Calculated properties

GGA-PBEsol predicts that Sc1 Sn1 Zn2 in P4/mmm has an average volume per atom of 17.8 Å^3/atom. r²SCAN gives K2 Na2 O1 Se1 in P4mm (biaxially strained by +0.8% in the (100) plane) a lattice constant c of 7.134 Å, a theoretical density of 2.677 g cm⁻³, a ⟨dNN⟩ of 2.714 Å, a minimum first-shell coordination distance d_min of Na of 2.489 Å and a longest center-to-vertex distance in the Na coordination polyhedron of 2.512 Å. HSEsol+SOC gives Ga2 Mg6 N1 in Fm-3m an average DOS within approximately ±0.2 eV of the Fermi level of 0.379 states/eV per atom. B1WC predicts that AlIn3SbAs3 in Pm has a calculated minimum vertical band gap of 0.260 eV. r²SCAN gives antiperovskite Ca3SnO in Pm-3m a Poisson's ratio from the Hill-averaged bulk and shear moduli of 0.169, a polycrystalline P-wave velocity of 5.856 km/s, a S-wave velocity of the polycrystalline material of 3.697 km/s and a Debye temperature from elastic constants of 429.1 K. r²SCAN+SOC predicts that C1 N5 V6 in P-3m1 has an average DOS within approximately ±0.4 eV of the Fermi level of 0.774 states/eV per atom. PBEsol+DMFT gives Ag2 Co1 S4 Sn1 in I-42m (biaxially strained by -1.6% in the (100) plane) a long-time d-shell moment in the paramagnet (maximum over sites) of 2.834 μ_B and an instantaneous d-shell moment (maximum over sites) of 2.875 μ_B. vdW-DF-cx gives Al1 Cl6 Cs2 Li1 in Fm-3m a bulk modulus B of 29 GPa.